baddeleyite-type hafnia, S$_{O}$–H$_{i}$ pair, in its lowest form at each charge | DD-r2SCAN (remark: not checked against measurements) | relaxation volume (charge +3, Fermi level at the valence band top): 8.0 Å³ | relaxation volume (charge +3, Fermi level at the conduction band bottom): 11.8 Å³ | slope of the formation energy with tensile biaxial strain in the (001) plane (charge +3, Fermi level at the valence band top): -219 meV/% | slope of the formation energy with tensile strain under uniaxial stress along [100] (charge +3, Fermi level at the valence band top): 10 meV/%
4H-silicon carbide, Al$_{Si}$–O$_{C}$ pair, in its lowest form at each charge | r2SCAN meta-GGA (remark: not checked against measurements) | relaxation volume (charge +1, Fermi level at the valence band top): 1.2 Å³ | relaxation volume (charge +1, Fermi level at the conduction band bottom): 1.5 Å³ | slope of the formation energy with tensile biaxial strain in the (001) plane (charge +1, Fermi level at the valence band top): -74 meV/% | slope of the formation energy with tensile strain under uniaxial stress along [100] (charge +1, Fermi level at the valence band top): -29 meV/%